DFT results

Calculations on hexagonal Hf2NbMo3N6 (space group P-62m, No. 189) with revPBE (remark: doubtful: it includes the strain energy of another functional's geometry) yield an energy of mixing from NbMoN2 and HfMoN2 in the P-6m2 structure of -16.29 meV/atom.